DFT results

Within DFT (PBEsol), K$_{2}$PtC$_{2}$ (space group P-3m1, no. 164) (remark: doubtful) is found to have a m$_{h}$* (harmonic average over directions) of 0.459 mₑ.
Within DFT (PBEsol), BaFe2PSb (space group I4mm) (on the lattice of BaFe2PAs) is found to have a DOS within ~0.2 eV of E$_{F}$ of 0.640 states/eV per atom.